Relaxed structures from a DFT study of the reaction N-SiH2(NEt2)* + N2H4 → N-SiH2(NHNH2)* + HNEt2 (co-reactant's ligand exchange; following N-H* + SiH2(NEt2)2 → N-SiH2(NEt2)* + HNEt2; the grafted Si is bonded to one NH of the surface) on β-Si3N4(0001) with 6.0 NH2 and 6.0 NH per nm²

They can include metastable forms, forms that only their symmetry keeps from distorting, and reference structures, such as a clean host or a free molecule. Many lattices were held, and may come from another functional. Learned potentials proposed many of the starting structures, and made any amorphous part.

A slab (49 H, 71 N and 46 Si atoms), relaxed in r2SCAN+rVV10 with the first 60 atoms held:
166
Lattice="13.1581 0 0 -6.5791 11.3953 0 0 0 27.5" pbc="T T F"
H 10.907 0.976 6
H 6.859 1.361 6
H 1.971 1.461 6
H 4.328 4.775 6
H 0.28 5.159 6
H 8.55 5.26 6
H -2.251 8.573 6
H 6.859 8.958 6
H 1.971 9.058 6
H 4.546 1.866 6.36
H -0.657 2.727 6.36
H 9.268 3.005 6.359
H -2.033 5.664 6.36
H 5.922 6.525 6.36
H 2.69 6.803 6.359
H 4.546 9.463 6.36
H -0.657 10.323 6.36
H -3.89 10.602 6.359
N 8.772 0 7.197
Si 10.487 0.212 7.197
Si 7.731 1.378 7.197
Si 1.52 2.207 7.197
N -0.203 2.392 7.197
N 4.609 2.426 7.197
N 8.752 2.779 7.197
N 2.193 3.798 7.197
Si 3.908 4.011 7.197
Si 1.152 5.177 7.197
Si 8.099 6.006 7.197
N -1.97 6.225 7.197
N 6.376 6.19 7.197
N 2.173 6.577 7.197
N -4.386 7.597 7.197
Si -2.672 7.809 7.197
Si 7.731 8.975 7.197
Si 1.52 9.804 7.197
N -0.203 9.989 7.197
N 4.609 10.023 7.197
N -4.406 10.375 7.197
N 4.386 0 8.649
N 10.985 1.02 8.649
N 1.97 1.372 8.649
N 6.782 1.406 8.649
Si 5.059 1.591 8.649
Si -1.152 2.42 8.649
Si 9.251 3.586 8.649
N -2.193 3.798 8.649
N 4.406 4.818 8.649
N 0.203 5.205 8.649
N 8.549 5.171 8.649
Si -1.52 5.39 8.649
Si 5.427 6.218 8.649
Si 2.672 7.384 8.649
N 4.386 7.597 8.649
N -2.173 8.617 8.649
N 1.97 8.969 8.649
N 6.782 9.003 8.649
Si 5.059 9.188 8.649
Si -1.152 10.017 8.649
Si -3.908 11.183 8.649
Si 10.493 0.201 10.102
Si 7.739 1.389 10.101
Si 1.505 2.208 10.102
N -0.219 2.392 10.095
N 4.617 2.413 10.095
N 8.761 2.791 10.094
N 2.193 3.799 10.132
Si 3.914 3.998 10.101
Si 1.159 5.189 10.102
Si 8.086 6.007 10.101
N -1.962 6.212 10.095
N 6.36 6.19 10.094
N 2.182 6.59 10.094
N -4.387 7.597 10.13
Si -2.666 7.798 10.102
Si 7.738 8.987 10.101
Si 1.505 9.803 10.103
N -0.219 9.988 10.094
N 4.617 10.01 10.095
N -4.4 10.39 10.094
N 2.193 11.394 10.132
N 4.384 0.001 11.646
N 10.99 1.003 11.555
N 1.952 1.377 11.556
N 6.795 1.416 11.552
Si 5.077 1.586 11.556
Si -1.163 2.409 11.557
Si 9.245 3.601 11.557
N -2.194 3.799 11.65
N 4.411 4.801 11.555
N 0.216 5.22 11.556
N 8.532 5.175 11.555
Si -1.506 5.387 11.557
Si 5.418 6.205 11.555
Si 2.67 7.4 11.553
N 4.388 7.597 11.649
N -2.171 8.602 11.555
N 1.95 8.971 11.56
N 6.794 9.017 11.555
Si 5.076 9.185 11.554
Si -1.165 10.006 11.554
Si -3.912 11.199 11.556
N -0.155 2.424 12.937
N 4.572 2.454 12.937
N 8.747 2.725 12.937
N 6.424 6.218 12.937
N -2.013 6.256 12.938
N 2.192 6.512 12.938
N -0.16 10.014 12.931
N 4.561 10.053 12.934
N -4.408 10.325 12.939
Si 10.473 0.232 13.019
Si 7.717 1.362 13.019
Si 1.539 2.208 13.018
Si 3.901 4.021 13.016
Si 1.145 5.157 13.016
Si 8.119 6.009 13.017
Si -2.678 7.829 13.023
Si 7.724 8.96 13.016
Si 1.529 9.813 13.021
N 8.77 0 13.181
N 2.196 3.797 13.18
N -4.386 7.599 13.178
H 4.18 1.822 13.635
H 9.504 2.675 13.621
H -0.494 3.104 13.62
H -2.427 5.623 13.625
H 2.978 6.411 13.584
H 6.085 6.9 13.616
H 4.191 9.414 13.635
H -3.644 10.27 13.615
H -0.521 10.65 13.641
H 1.829 7.933 14.301
N 10.911 1.139 14.421
N 6.73 1.295 14.436
N 2.098 1.375 14.428
N 4.337 4.932 14.419
N 0.147 5.099 14.425
N 8.681 5.177 14.423
N -2.264 8.727 14.437
N 1.997 8.931 14.43
N 6.719 8.892 14.424
H 1.78 0.422 14.547
H 11.893 1.349 14.545
H 6.134 2.089 14.627
H 8.377 4.222 14.559
H 5.316 5.144 14.555
H -0.512 5.856 14.552
H 6.077 9.658 14.578
H -1.296 8.916 14.669
H 7.252 0.981 15.249
H 10.496 0.792 15.276
H 1.998 1.907 15.283
H 3.895 4.627 15.277
H 0.654 4.911 15.28
H 8.634 5.712 15.279
H -2.766 8.427 15.262
H 7.214 8.653 15.275
Si 2.233 9.419 16.04
H -0.819 10.968 16.057
H 3.515 10.14 16.292
N -0.293 10.215 16.499
N 1.079 10.584 16.585
H 2.234 8.165 16.846
H 1.31 11.258 17.306
H -0.68 10.037 17.421

A slab (49 H, 71 N and 46 Si atoms), relaxed in r2SCAN+rVV10 with the first 60 atoms held:
166
Lattice="13.1581 0 0 -6.5791 11.3953 0 0 0 27.5" pbc="T T F"
H 10.907 0.976 6
H 6.859 1.361 6
H 1.971 1.461 6
H 4.328 4.775 6
H 0.28 5.159 6
H 8.55 5.26 6
H -2.251 8.573 6
H 6.859 8.958 6
H 1.971 9.058 6
H 4.546 1.866 6.36
H -0.657 2.727 6.36
H 9.268 3.005 6.359
H -2.033 5.664 6.36
H 5.922 6.525 6.36
H 2.69 6.803 6.359
H 4.546 9.463 6.36
H -0.657 10.323 6.36
H -3.89 10.602 6.359
N 8.772 0 7.197
Si 10.487 0.212 7.197
Si 7.731 1.378 7.197
Si 1.52 2.207 7.197
N -0.203 2.392 7.197
N 4.609 2.426 7.197
N 8.752 2.779 7.197
N 2.193 3.798 7.197
Si 3.908 4.011 7.197
Si 1.152 5.177 7.197
Si 8.099 6.006 7.197
N -1.97 6.225 7.197
N 6.376 6.19 7.197
N 2.173 6.577 7.197
N -4.386 7.597 7.197
Si -2.672 7.809 7.197
Si 7.731 8.975 7.197
Si 1.52 9.804 7.197
N -0.203 9.989 7.197
N 4.609 10.023 7.197
N -4.406 10.375 7.197
N 4.386 0 8.649
N 10.985 1.02 8.649
N 1.97 1.372 8.649
N 6.782 1.406 8.649
Si 5.059 1.591 8.649
Si -1.152 2.42 8.649
Si 9.251 3.586 8.649
N -2.193 3.798 8.649
N 4.406 4.818 8.649
N 0.203 5.205 8.649
N 8.549 5.171 8.649
Si -1.52 5.39 8.649
Si 5.427 6.218 8.649
Si 2.672 7.384 8.649
N 4.386 7.597 8.649
N -2.173 8.617 8.649
N 1.97 8.969 8.649
N 6.782 9.003 8.649
Si 5.059 9.188 8.649
Si -1.152 10.017 8.649
Si -3.908 11.183 8.649
Si 10.492 0.201 10.102
Si 7.738 1.39 10.102
Si 1.505 2.208 10.102
N -0.219 2.392 10.094
N 4.618 2.413 10.095
N 8.761 2.791 10.094
N 2.193 3.799 10.132
Si 3.914 3.998 10.101
Si 1.159 5.189 10.102
Si 8.087 6.006 10.101
N -1.961 6.212 10.094
N 6.361 6.19 10.093
N 2.183 6.59 10.095
N -4.385 7.597 10.13
Si -2.665 7.798 10.102
Si 7.739 8.987 10.101
Si 1.505 9.804 10.102
N -0.219 9.989 10.092
N 4.617 10.01 10.096
N -4.4 10.39 10.095
N 2.192 11.394 10.132
N 4.382 0.003 11.644
N 10.988 1.004 11.554
N 1.95 1.377 11.556
N 6.796 1.421 11.556
Si 5.077 1.587 11.557
Si -1.163 2.408 11.556
Si 9.247 3.6 11.556
N -2.193 3.798 11.647
N 4.411 4.802 11.555
N 0.216 5.22 11.556
N 8.534 5.174 11.554
Si -1.505 5.386 11.556
Si 5.419 6.206 11.554
Si 2.67 7.401 11.555
N -2.169 8.601 11.554
N 1.949 8.971 11.559
N 6.796 9.014 11.554
Si 5.078 9.185 11.556
Si -1.167 10.009 11.551
Si -3.915 11.2 11.556
N 4.389 7.597 11.654
N -0.157 2.421 12.937
N 4.565 2.452 12.94
N 8.753 2.725 12.938
N 6.426 6.214 12.934
N -2.017 6.252 12.937
N 2.186 6.513 12.938
N -0.16 10.03 12.926
N 4.569 10.059 12.932
N -4.409 10.325 12.94
Si 10.479 0.233 13.021
Si 7.722 1.364 13.023
Si 1.536 2.208 13.02
Si 3.899 4.022 13.015
Si 1.143 5.155 13.018
Si 8.123 6.006 13.017
Si -2.68 7.826 13.019
Si 7.724 8.961 13.018
Si 1.53 9.818 13.016
N 8.776 0 13.182
N 2.195 3.797 13.182
N -4.385 7.598 13.179
H 4.144 1.818 13.621
H 9.511 2.676 13.621
H -0.502 3.092 13.625
H -2.435 5.62 13.621
H 2.961 6.431 13.599
H 6.1 6.914 13.601
H -3.649 10.278 13.622
H -0.503 10.698 13.617
H 4.254 9.44 13.675
H 1.727 7.94 14.308
N 10.911 1.138 14.426
N 6.727 1.285 14.428
N 2.1 1.379 14.426
N 4.346 4.931 14.425
N 0.145 5.098 14.425
N 8.681 5.176 14.424
N -2.235 8.728 14.423
N 1.952 8.929 14.434
N 6.718 8.875 14.42
H 5.338 5.11 14.534
H 1.788 0.427 14.564
H 11.894 1.327 14.567
H 6.062 2.029 14.585
H 8.378 4.221 14.557
H -0.526 5.843 14.553
H -1.253 8.93 14.557
H 6.075 9.63 14.62
H 10.476 0.799 15.275
H 7.208 1.017 15.276
H 2.037 1.916 15.281
H 3.952 4.553 15.278
H 0.64 4.894 15.284
H 8.619 5.709 15.282
H -2.667 8.41 15.281
H 7.184 8.572 15.265
H 4.882 7.685 15.48
Si 2.333 9.403 16.02
H 2.012 10.827 16.304
N 4.576 7.93 16.42
N 4.022 9.258 16.368
H 3.854 7.261 16.687
H 1.567 8.505 16.937
H 4.414 9.811 17.12
